Computed values

Task: estimate the DD-r²SCAN result for C$_{\mathrm{O}}$–Si$_{\mathrm{Hf}}$ in hafnia in Pca2$_1$ (ground-state structure at each charge state q) (remark: its two charges lie on unlike sites or axes; not checked against measurements).
Answer: ε(1+/2+) − E$_v$ 3.43 eV, pressure coefficient of ε(+2/+1) − E$_V$ -3 meV/GPa and pressure coefficient of the depth of the (+2/+1) charge transition level below the conduction band edge 15 meV/GPa